Relaxed structures from a DFT study of Si on C's site near the interface of SiO2 on 4H-SiC(1-100)

They can include metastable forms and reference structures, such as a clean host or a free molecule. Learned potentials proposed many of the starting structures, and made any amorphous part.

A periodic cell (C79H4O69Si113, charge +1, net moment 1 μB), relaxed in r2SCAN:
265
Lattice="12.3112 0 0 0 10.0772 0 -0.1149 0.7693 25.09" pbc="T T T"
C 4.604 7.196 0.145
Si 7.62 5.172 0.169
Si 4.528 5.284 0.159
C 7.758 7.076 0.191
C 1.491 7.187 0.226
H 3.042 10.032 0.165
Si 10.748 5.151 0.323
Si 1.48 5.298 0.295
C 10.74 7.041 0.351
C 6.074 4.582 1.045
Si 6.161 7.778 1.039
Si 6.092 2.699 1.122
Si 12.285 2.657 1.119
Si 3.025 2.788 1.102
C 9.153 4.547 1.11
Si 3.056 7.767 1.115
Si 9.187 2.704 1.199
C 12.296 4.542 1.152
C 3.034 4.681 1.174
Si 9.213 7.765 1.177
Si 12.278 7.766 1.16
C 3.043 9.635 1.19
C 12.229 9.644 1.172
C 6.164 9.661 1.151
C 9.19 9.659 1.163
Si 1.491 0.199 2.017
Si 4.592 0.208 2.012
C 1.512 2.091 1.988
C 4.55 2.107 1.998
C 7.635 2.09 2.048
Si 7.665 0.193 2.072
Si 10.721 0.191 2.075
C 10.739 2.087 2.053
C 6.15 7.123 2.847
Si 6.111 5.223 2.861
Si 9.186 5.22 2.89
Si 12.276 5.209 2.921
Si 3.041 5.256 2.933
C 3.053 7.144 2.911
C 9.21 7.114 2.93
C 12.281 7.108 2.922
Si 1.479 2.71 3.756
Si 4.559 2.717 3.785
Si 7.678 2.715 3.793
Si 10.739 2.711 3.811
C 1.5 4.6 3.82
C 4.585 4.601 3.8
C 7.651 4.599 3.789
C 10.726 4.598 3.803
Si 7.671 7.744 3.791
Si 10.748 7.738 3.82
Si 1.504 7.756 3.801
Si 4.604 7.756 3.774
C 1.491 9.64 3.803
C 4.594 9.65 3.804
C 7.672 9.631 3.835
C 10.733 9.626 3.839
C 2.997 2.081 4.633
Si 3.034 0.175 4.687
Si 6.129 0.173 4.707
Si 9.207 0.184 4.725
Si 12.274 0.187 4.709
C 6.126 2.079 4.672
C 9.204 2.085 4.713
C 12.27 2.087 4.697
Si 4.587 5.232 5.567
Si 10.739 5.235 5.583
Si 1.47 5.259 5.584
Si 7.7 5.261 5.559
C 1.482 7.126 5.581
C 4.602 7.118 5.567
C 7.699 7.124 5.569
C 10.748 7.122 5.598
Si 2.812 2.811 6.343
Si 6.375 2.826 6.37
Si 9.253 2.712 6.489
Si 12.237 2.711 6.474
C 9.214 4.6 6.482
C 12.261 4.6 6.493
C 3.012 4.664 6.472
C 6.16 4.66 6.455
Si 3.033 7.696 6.463
Si 6.162 7.7 6.46
Si 9.221 7.751 6.486
Si 12.274 7.75 6.494
C 3.01 9.56 6.457
C 6.173 9.565 6.465
C 9.22 9.636 6.502
C 12.275 9.634 6.492
Si 4.567 2.056 7.323
C 1.426 2.078 7.359
C 7.735 2.078 7.375
C 10.75 2.089 7.409
Si 4.588 9.97 7.367
Si 1.5 10.252 7.37
Si 7.683 10.252 7.376
Si 10.754 10.268 7.4
Si 3.047 5.228 8.29
Si 6.151 5.238 8.255
Si 9.222 5.234 8.269
Si 12.266 5.231 8.281
C -0.03 7.125 8.286
C 3.067 7.111 8.276
C 6.159 7.114 8.255
C 9.219 7.127 8.269
Si 1.486 2.704 9.133
C 7.672 4.594 9.118
Si 7.697 2.712 9.154
Si 10.764 2.718 9.201
C 1.496 4.588 9.159
C 10.738 4.609 9.218
C 4.623 4.667 9.227
Si 1.521 7.745 9.16
Si 4.632 7.682 9.188
Si 7.688 7.752 9.165
Si 10.74 7.753 9.191
C 4.608 9.545 9.183
C 1.512 9.637 9.16
C 7.689 9.642 9.157
C 10.765 9.643 9.183
Si 4.646 2.831 9.364
C 3.052 2.044 9.95
C 6.166 2.067 10.046
Si 3.071 10.21 10.029
Si 6.141 10.25 10.027
C -0.002 2.101 10.124
C 9.218 2.083 10.05
Si -0.014 10.273 10.097
Si 9.23 10.276 10.067
Si 1.491 5.239 10.934
Si 7.662 5.238 10.874
C 1.53 7.13 10.941
Si 10.731 5.262 11.03
C 4.677 7.116 10.984
C 7.691 7.137 10.952
C 10.722 7.154 11.001
Si 4.665 5.251 11.06
Si 3.037 2.707 11.666
Si 6.105 2.677 11.804
Si 9.231 2.688 11.828
C 3.04 4.591 11.775
C 9.138 4.564 11.798
Si 3.112 7.702 11.807
Si -0.021 7.766 11.823
C 3.081 9.573 11.817
C 6.154 9.679 11.797
Si -0.008 2.76 11.946
C 6.228 4.552 11.903
C -0.035 4.653 11.94
Si 6.192 7.806 11.867
Si 9.189 7.819 11.895
C -0.009 9.629 11.893
C 9.233 9.696 11.856
C 4.525 2.09 12.628
C 1.61 2.046 12.685
C 7.64 2.116 12.695
C 10.753 2.087 12.742
Si 1.572 10.217 12.715
Si 4.601 10.272 12.685
Si 7.67 10.325 12.714
Si 10.775 10.29 12.813
O 8.726 4.949 13.172
O 3.269 6.928 13.259
O 12.249 7.107 13.323
Si 2.983 5.338 13.491
O 6.401 7.485 13.487
O 8.989 7.558 13.524
Si 7.19 4.46 13.574
Si 0.076 5.509 13.636
H 10.69 2.475 13.769
O 7.347 2.844 13.941
O 2.127 2.526 13.973
H 4.631 9.81 14.088
Si 3.772 2.775 14.169
O 1.554 5.239 14.222
O 1.726 9.713 14.24
O 7.627 9.707 14.221
O 4.008 4.404 14.35
Si 7.674 8.077 14.369
O 10.831 9.816 14.377
O 11.364 5.088 14.804
O 6.669 5.13 14.908
O 4.211 2.07 15.523
Si 1.76 8.995 15.69
O 2.798 7.742 15.755
Si 11.19 9.403 15.912
O 7.66 7.789 15.955
O 0.237 8.509 15.975
Si 11.319 4.681 16.374
Si 6.11 5.169 16.427
O 11.009 3.093 16.455
O 5.074 6.415 16.47
O 9.955 8.667 16.612
O 11.519 0.614 16.807
O 2.277 10.102 16.768
Si 3.987 7.531 16.853
Si 4.195 2.84 16.954
O 5.484 3.786 16.985
O 2.95 3.864 17.089
O 0.44 4.935 17.127
O 10.106 5.454 17.088
O 4.619 9.032 17.12
O 7.406 5.281 17.332
Si 8.511 8.345 17.265
Si 11.692 2.036 17.476
O 0.932 2.429 17.708
Si 1.524 3.934 17.831
Si 3.578 10.151 17.751
O 4.159 1.576 17.97
Si 8.804 5.537 18.047
O 7.767 9.635 17.961
O 3.243 7.099 18.23
O 8.693 7.148 18.377
O 11.028 2.149 18.936
O 8.918 4.364 19.177
O 3.166 9.588 19.214
O 1.799 4.344 19.366
Si 8.017 10.206 19.496
Si 3.324 8.008 19.574
O 9.594 9.795 19.602
O 7.891 1.787 19.782
O 4.811 7.774 20.152
Si 8.567 3.24 20.329
O 11.687 8.148 20.337
Si 11.283 2.153 20.538
O 2.08 7.586 20.487
O 7.014 9.315 20.469
Si 10.671 9.371 20.727
Si 1.199 4.336 20.865
O 0.206 3.07 21.018
O 11.543 10.708 21.04
O 9.906 2.773 21.119
O 0.371 5.725 21.066
Si 0.597 7.332 21.068
Si 6.111 8.067 21.061
O 6.933 6.672 21.227
O 7.779 4.17 21.442
O 2.442 4.147 21.926
O 9.663 8.979 21.923
Si 7.794 5.643 22.15
O 9.234 6.423 22.348
O 5.5 8.341 22.53
O 0.6 7.894 22.573
Si 9.366 7.896 23.049
O 2.932 8.957 23.098
Si 2.747 4.51 23.469
Si 1.401 8.792 23.627
Si 4.469 8.929 23.598
O 4.096 5.423 23.742
O 7.297 5.471 23.703
O 0.768 10.308 23.671
O 4.949 10.498 23.733
O 7.633 0.902 23.845
O 10.483 0.866 23.869
O 1.461 5.421 23.891
O 7.994 8.252 23.893
H 10.69 5.494 24.006
O 10.644 8.136 24.027
Si 11.974 1.04 24.536
Si 6.16 1.121 24.539
Si 9.061 1.207 24.577
O 2.865 3.264 24.55
O -0.114 2.662 24.732
O 5.95 2.732 24.737
O 9.073 2.83 24.792

A periodic cell (C79H4O69Si113, charge +1, net moment 1 μB), relaxed in r2SCAN:
265
Lattice="12.3112 0 0 0 10.0772 0 -0.1149 0.7693 25.09" pbc="T T T"
C 4.618 7.196 0.146
Si 7.635 5.173 0.17
Si 4.543 5.283 0.159
C 7.772 7.077 0.192
C 1.506 7.187 0.226
H 3.053 10.033 0.166
Si 10.767 5.151 0.321
Si 1.496 5.299 0.297
C 10.756 7.042 0.35
C 6.088 4.582 1.045
Si 6.174 7.778 1.04
Si -0.005 2.658 1.131
Si 6.111 2.698 1.119
Si 3.044 2.789 1.108
C 9.172 4.548 1.104
Si 3.07 7.767 1.116
C 6.18 9.662 1.149
Si 9.209 2.704 1.187
C 0.003 4.542 1.157
C 3.049 4.681 1.176
Si 9.229 7.765 1.176
Si 12.294 7.766 1.16
C 3.058 9.636 1.191
C 12.249 9.645 1.176
C 9.21 9.659 1.158
Si 1.51 0.198 2.023
Si 4.607 0.209 2.012
C 1.538 2.091 2.01
C 4.566 2.107 2
C 7.662 2.09 2.026
Si 7.684 0.195 2.065
Si 10.738 0.191 2.075
C 10.759 2.087 2.053
C 6.16 7.123 2.847
Si 6.125 5.223 2.861
Si 9.199 5.22 2.887
Si 12.289 5.21 2.924
Si 3.056 5.257 2.935
C 3.063 7.145 2.912
C 9.223 7.115 2.928
C 12.294 7.108 2.923
Si 1.498 2.715 3.779
Si 4.59 2.717 3.788
Si 7.696 2.711 3.772
Si 10.754 2.711 3.811
C 1.516 4.601 3.828
C 4.597 4.601 3.801
C 7.666 4.599 3.78
C 10.74 4.598 3.803
Si 7.684 7.745 3.789
Si 10.758 7.738 3.819
Si 1.515 7.756 3.803
Si 4.614 7.756 3.775
C 1.506 9.642 3.81
C 4.606 9.65 3.804
C 7.687 9.63 3.828
C 10.748 9.626 3.839
C 6.166 2.081 4.631
Si 3.051 0.171 4.696
Si 6.147 0.178 4.697
Si 9.218 0.185 4.721
Si 12.286 0.187 4.712
C 3.036 2.08 4.678
C 9.221 2.085 4.705
C 12.287 2.087 4.706
Si 4.598 5.232 5.567
Si 10.741 5.236 5.583
Si 1.472 5.26 5.588
Si 7.703 5.259 5.553
C 1.487 7.126 5.585
C 4.602 7.118 5.567
C 7.704 7.124 5.564
C 10.752 7.122 5.598
Si 6.364 2.811 6.34
Si 2.796 2.824 6.384
C 6.168 4.662 6.443
Si 9.255 2.71 6.483
Si 12.235 2.714 6.482
C 9.218 4.599 6.478
C 12.264 4.602 6.497
C 3.019 4.663 6.484
Si 3.035 7.697 6.467
Si 6.166 7.699 6.455
Si 9.221 7.752 6.482
Si 12.274 7.75 6.497
C 3.011 9.562 6.462
C 6.176 9.562 6.458
C 9.225 9.635 6.498
C 12.278 9.635 6.495
Si 4.608 2.058 7.32
C 1.427 2.079 7.379
C 7.743 2.079 7.357
C 10.753 2.089 7.409
Si 4.596 9.971 7.362
Si 1.5 10.252 7.377
Si 7.684 10.254 7.367
Si 10.753 10.269 7.4
Si 6.137 5.232 8.242
Si 3.031 5.237 8.299
Si 9.21 5.234 8.262
Si 12.254 5.233 8.286
C 3.053 7.116 8.279
C 6.145 7.112 8.251
C 9.209 7.128 8.266
C 12.271 7.126 8.288
Si 7.674 2.713 9.129
C 7.657 4.594 9.109
Si 1.459 2.706 9.156
Si 10.746 2.719 9.201
C 1.48 4.591 9.167
C 10.723 4.61 9.218
C 4.601 4.67 9.225
Si 1.507 7.748 9.165
Si 4.619 7.684 9.185
Si 7.675 7.751 9.159
Si 10.727 7.754 9.19
C 4.591 9.548 9.18
C 1.499 9.64 9.166
C 7.676 9.642 9.151
C 10.754 9.643 9.183
Si 4.56 2.837 9.364
C 3.01 2.047 9.986
C 6.123 2.067 10.004
C 9.192 2.083 10.04
Si 3.055 10.215 10.036
Si 6.124 10.248 10.015
C -0.029 2.103 10.137
Si -0.031 10.276 10.103
Si 9.214 10.276 10.061
Si 1.472 5.243 10.942
Si 7.644 5.239 10.862
C 1.513 7.133 10.945
C 7.674 7.138 10.947
Si 10.714 5.263 11.03
C 4.659 7.119 10.982
C 10.707 7.155 11
Si 4.641 5.254 11.056
Si 2.998 2.706 11.688
Si 6.065 2.682 11.781
Si 9.208 2.69 11.813
C 3.019 4.593 11.781
C 9.117 4.565 11.79
Si 3.095 7.706 11.81
Si -0.039 7.769 11.826
C 3.063 9.575 11.822
C 6.135 9.681 11.788
C 6.206 4.553 11.889
C -0.056 4.655 11.947
Si 6.175 7.807 11.861
Si 9.172 7.819 11.89
C -0.026 9.632 11.897
C 9.216 9.696 11.85
Si -0.032 2.761 11.963
C 4.502 2.093 12.63
C 1.584 2.049 12.71
C 7.613 2.113 12.668
C 10.721 2.088 12.744
Si 1.554 10.22 12.724
Si 4.584 10.275 12.685
Si 7.65 10.323 12.7
Si 10.755 10.29 12.814
O 8.703 4.944 13.166
O 3.257 6.932 13.262
O 12.23 7.111 13.326
Si 2.968 5.342 13.496
O 6.386 7.489 13.482
O 8.973 7.558 13.519
Si 7.164 4.458 13.558
Si 0.059 5.514 13.64
H 10.647 2.476 13.77
O 7.31 2.836 13.909
O 2.11 2.522 14.003
H 4.623 9.811 14.086
Si 3.757 2.777 14.178
O 1.538 5.245 14.225
O 1.717 9.704 14.245
O 7.612 9.712 14.211
O 3.991 4.407 14.355
Si 7.66 8.082 14.363
O 10.817 9.815 14.378
O 11.351 5.093 14.811
O 6.645 5.117 14.896
O 4.217 2.073 15.525
Si 1.753 8.99 15.696
O 2.79 7.735 15.761
Si 11.181 9.402 15.913
O 7.649 7.796 15.95
O 0.228 8.507 15.979
Si 11.319 4.684 16.381
Si 6.106 5.163 16.423
O 11.006 3.096 16.46
O 5.074 6.413 16.471
O 9.947 8.665 16.614
O 11.511 0.616 16.804
O 2.272 10.096 16.772
Si 3.984 7.526 16.855
Si 4.196 2.837 16.959
O 5.484 3.785 16.996
O 2.949 3.859 17.092
O 0.444 4.934 17.129
O 10.116 5.461 17.105
O 4.616 9.028 17.117
O 7.418 5.272 17.305
Si 8.501 8.345 17.262
Si 11.69 2.036 17.476
O 0.929 2.427 17.709
Si 1.524 3.931 17.834
Si 3.576 10.146 17.752
O 4.157 1.571 17.972
Si 8.8 5.536 18.046
O 7.765 9.638 17.962
O 3.247 7.093 18.234
O 8.675 7.146 18.374
O 11.028 2.147 18.938
O 8.907 4.364 19.177
O 3.169 9.583 19.216
O 1.8 4.341 19.369
Si 8.021 10.204 19.497
Si 3.329 8.002 19.577
O 9.597 9.79 19.6
O 7.894 1.784 19.785
O 4.818 7.771 20.152
Si 8.567 3.238 20.331
O 11.693 8.145 20.34
Si 11.285 2.152 20.539
O 2.087 7.58 20.491
O 7.02 9.312 20.471
Si 10.675 9.368 20.726
Si 1.204 4.333 20.87
O 0.209 3.068 21.02
O 11.546 10.706 21.038
O 9.909 2.774 21.119
O 0.377 5.723 21.072
Si 0.603 7.33 21.072
Si 6.119 8.062 21.06
O 6.943 6.668 21.224
O 7.784 4.166 21.447
O 2.447 4.142 21.93
O 9.668 8.978 21.924
Si 7.803 5.641 22.152
O 9.243 6.421 22.35
O 5.51 8.331 22.53
O 0.61 7.896 22.576
Si 9.375 7.895 23.05
O 2.947 8.954 23.097
Si 2.757 4.507 23.473
Si 1.417 8.791 23.627
Si 4.484 8.926 23.599
O 4.106 5.42 23.744
O 7.305 5.473 23.703
O 0.791 10.31 23.673
O 4.969 10.494 23.728
O 7.653 0.908 23.846
O 10.51 0.867 23.868
O 1.473 5.422 23.894
O 8.003 8.252 23.893
H 10.718 5.496 24.005
O 10.654 8.136 24.026
Si 11.998 1.041 24.541
Si 6.176 1.121 24.537
Si 9.085 1.21 24.572
O 2.873 3.263 24.557
O -0.08 2.661 24.746
O 5.958 2.731 24.733
O 9.11 2.834 24.779

A periodic cell (C79H4O69Si113, charge +2), relaxed in r2SCAN:
265
Lattice="12.3112 0 0 0 10.0772 0 -0.1149 0.7693 25.09" pbc="T T T"
C 4.603 7.197 0.142
Si 7.612 5.168 0.16
Si 4.522 5.285 0.153
C 7.76 7.074 0.178
C 1.485 7.188 0.224
H 3.04 10.033 0.163
Si 10.74 5.144 0.316
Si 1.476 5.298 0.289
C 10.733 7.037 0.342
C 6.07 4.583 1.045
Si 6.155 7.781 1.04
Si 6.084 2.701 1.122
Si 12.278 2.658 1.114
Si 3.019 2.789 1.097
C 9.146 4.546 1.113
Si 3.052 7.768 1.113
Si 9.179 2.705 1.204
C 12.29 4.544 1.151
C 3.03 4.682 1.173
Si 9.206 7.773 1.183
Si 12.276 7.771 1.16
C 3.039 9.637 1.188
C 12.222 9.646 1.169
C 6.161 9.662 1.15
C 9.184 9.661 1.164
Si 1.486 0.2 2.014
Si 4.587 0.209 2.011
C 1.506 2.092 1.986
C 4.545 2.107 2
Si 7.656 0.194 2.075
Si 10.716 0.193 2.076
C 7.622 2.089 2.063
C 10.733 2.087 2.054
C 6.147 7.124 2.847
Si 6.105 5.226 2.857
Si 9.183 5.223 2.888
Si 12.271 5.212 2.917
Si 3.036 5.258 2.929
C 3.05 7.146 2.911
C 9.206 7.116 2.93
C 12.275 7.109 2.921
Si 1.471 2.712 3.75
Si 4.549 2.721 3.781
Si 7.678 2.723 3.804
Si 10.736 2.713 3.809
C 1.496 4.602 3.819
C 4.582 4.603 3.8
C 7.645 4.601 3.794
C 10.721 4.6 3.804
Si 7.666 7.747 3.794
Si 10.745 7.74 3.822
Si 1.501 7.757 3.8
Si 4.6 7.757 3.774
C 1.486 9.641 3.801
C 7.667 9.634 3.839
C 10.729 9.628 3.84
C 4.591 9.651 3.804
C 2.991 2.081 4.63
Si 3.029 0.174 4.686
Si 6.121 0.17 4.713
Si 9.204 0.185 4.729
Si 12.271 0.188 4.71
C 6.105 2.078 4.701
C 9.198 2.086 4.719
C 12.265 2.087 4.695
Si 4.584 5.237 5.564
Si 10.74 5.238 5.583
Si 1.467 5.261 5.581
Si 7.705 5.267 5.559
C 1.481 7.127 5.58
C 4.603 7.12 5.567
C 7.699 7.127 5.571
C 10.747 7.124 5.599
Si 2.809 2.817 6.332
Si 6.391 2.844 6.384
Si 9.258 2.718 6.491
Si 12.235 2.714 6.47
C 9.214 4.602 6.485
C 12.26 4.602 6.493
C 3.013 4.666 6.47
C 6.158 4.664 6.461
Si 3.032 7.694 6.463
Si 6.161 7.7 6.464
Si 9.222 7.752 6.491
Si 12.274 7.751 6.496
C 3.009 9.56 6.455
C 6.174 9.568 6.469
C 9.221 9.637 6.504
C 12.274 9.635 6.491
Si 4.556 2.049 7.329
C 1.429 2.078 7.355
C 7.732 2.078 7.384
C 10.751 2.089 7.411
Si 4.584 9.962 7.371
Si 1.499 10.25 7.37
Si 7.684 10.251 7.382
Si 10.755 10.268 7.404
Si 3.048 5.231 8.289
Si 6.162 5.246 8.26
Si 9.229 5.238 8.274
Si 12.269 5.233 8.282
C -0.026 7.126 8.286
C 3.072 7.112 8.275
C 6.165 7.118 8.257
C 9.224 7.129 8.271
Si 1.489 2.709 9.127
C 7.679 4.597 9.122
Si 7.714 2.718 9.165
Si 10.772 2.721 9.203
C 1.501 4.59 9.157
C 10.743 4.611 9.22
C 4.631 4.67 9.221
Si 1.525 7.744 9.161
Si 4.637 7.681 9.189
Si 7.695 7.753 9.17
Si 10.746 7.753 9.195
C 4.615 9.544 9.184
C 1.516 9.637 9.158
C 7.696 9.644 9.16
C 10.77 9.643 9.185
Si 4.676 2.846 9.381
C 3.068 2.043 9.923
C 6.181 2.066 10.047
Si 3.076 10.203 10.027
Si 6.149 10.248 10.031
C 0.007 2.101 10.12
C 9.23 2.084 10.055
Si -0.009 10.272 10.1
Si 9.238 10.276 10.073
Si 1.496 5.241 10.934
Si 7.671 5.242 10.88
C 1.536 7.131 10.94
Si 10.739 5.264 11.035
C 4.685 7.117 10.982
C 7.699 7.139 10.953
C 10.728 7.155 11.002
Si 4.676 5.255 11.068
Si 3.057 2.713 11.659
Si 6.117 2.679 11.813
Si 9.245 2.689 11.834
C 3.049 4.592 11.769
C 9.145 4.565 11.803
Si 3.117 7.701 11.806
Si -0.015 7.765 11.825
C 3.09 9.573 11.814
C 6.162 9.68 11.798
Si 0 2.763 11.94
C 6.236 4.553 11.904
C -0.026 4.654 11.939
Si 6.201 7.806 11.87
Si 9.197 7.82 11.9
C -0.002 9.628 11.892
C 9.241 9.697 11.858
C 4.535 2.089 12.623
C 1.617 2.042 12.672
C 7.652 2.114 12.7
C 10.766 2.086 12.743
Si 1.579 10.211 12.715
Si 4.608 10.27 12.686
Si 7.68 10.322 12.72
Si 10.784 10.288 12.819
O 8.733 4.947 13.176
O 3.277 6.928 13.256
O -0.055 7.105 13.323
Si 2.99 5.339 13.494
O 6.406 7.482 13.486
O 8.992 7.555 13.524
Si 7.197 4.463 13.583
Si 0.081 5.508 13.641
H 10.708 2.476 13.77
O 2.136 2.535 13.944
O 7.349 2.842 13.939
H 4.636 9.811 14.089
Si 3.783 2.774 14.168
O 1.562 5.236 14.219
O 1.737 9.714 14.239
O 7.631 9.703 14.223
O 4.017 4.401 14.342
Si 7.679 8.072 14.375
O 10.834 9.814 14.377
O 11.366 5.081 14.799
O 6.67 5.13 14.912
O 4.205 2.064 15.519
Si 1.763 8.992 15.693
O 2.8 7.739 15.752
Si 11.192 9.399 15.916
O 7.662 7.781 15.957
O 0.239 8.505 15.966
Si 11.317 4.676 16.373
Si 6.107 5.167 16.434
O 11.009 3.088 16.451
O 5.07 6.411 16.471
O 9.954 8.664 16.609
O 11.523 0.61 16.807
O 2.276 10.099 16.768
Si 3.984 7.528 16.858
Si 4.191 2.836 16.956
O 5.483 3.778 16.976
O 2.947 3.861 17.082
O 0.438 4.933 17.121
O 10.1 5.45 17.079
O 4.617 9.028 17.124
O 7.402 5.278 17.34
Si 8.513 8.341 17.268
Si 11.691 2.033 17.476
O 0.93 2.428 17.709
Si 1.522 3.933 17.828
Si 3.576 10.148 17.755
O 4.157 1.573 17.969
Si 8.804 5.534 18.048
O 7.765 9.631 17.957
O 3.236 7.097 18.233
O 8.696 7.144 18.379
O 11.024 2.144 18.935
O 8.922 4.363 19.179
O 3.16 9.586 19.217
O 1.796 4.348 19.362
Si 8.013 10.205 19.49
Si 3.316 8.006 19.576
O 9.59 9.792 19.599
O 7.888 1.784 19.777
O 4.802 7.772 20.159
Si 8.566 3.235 20.324
O 11.681 8.144 20.336
Si 11.28 2.151 20.536
O 2.075 7.586 20.496
O 7.012 9.314 20.466
Si 10.669 9.37 20.72
Si 1.194 4.334 20.86
O 0.203 3.068 21.016
O 11.54 10.705 21.04
O 9.902 2.768 21.12
O 0.367 5.722 21.07
Si 0.59 7.328 21.067
Si 6.108 8.068 21.055
O 6.93 6.673 21.228
O 7.775 4.163 21.439
O 2.438 4.144 21.922
O 9.662 8.98 21.923
Si 7.787 5.635 22.141
O 9.228 6.417 22.352
O 5.506 8.346 22.532
O 0.584 7.891 22.577
Si 9.357 7.893 23.035
O 2.927 8.952 23.098
Si 2.743 4.507 23.461
Si 1.395 8.792 23.618
Si 4.466 8.93 23.59
O 4.091 5.421 23.741
O 7.29 5.466 23.698
O 0.764 10.308 23.672
O 4.938 10.501 23.737
O 7.626 0.899 23.844
O 10.475 0.87 23.871
O 1.457 5.418 23.891
O 7.992 8.257 23.898
H 10.681 5.488 24
O 10.622 8.145 24.037
Si 11.968 1.042 24.53
Si 6.152 1.123 24.535
O 2.862 3.263 24.549
Si 9.052 1.209 24.572
O 5.949 2.733 24.741
O 12.19 2.665 24.731
O 9.054 2.831 24.801
